crystal; space group; case; functional; remark; isotropic ¹⁷O hyperfine coupling a [MHz]; axial ¹⁷O hyperfine coupling b (A∥ = a + 2b) [MHz]; quadrupole coupling eQVzz/h of ¹⁷O [MHz]; field-gradient asymmetry η; net spin on the atom (in its Voronoi cell) [electrons]; net s spin on the atom (in its PAW sphere) [electrons]
HfO2; Pca21; C on O's site next to Ta on Hf's site, charge 0, spin 1/2, on the O site with 3 Hf at a mean 2.10 Å, about C1 symmetry, nucleus: O with 3 Hf at 2.03 to 2.13 Å, 2.91 Å from the atom with the most spin; HSE; "this charge is never the stable one; the electron may be partly the host's own"; -8.78; -2.74; 1.80; 0.75; 0.017; 0.001